Simulation summary

When InGa2N3 (R3) is calculated with PBE+D3(BJ), the hole conductivity effective mass (directional harmonic mean) is 0.283 m0.
We ran DFT-PBE on orthorhombic ZrGeO4 (Cmmm, orthorhombic) and found that its hole conductivity effective mass (directional harmonic mean) is 1.784 m0.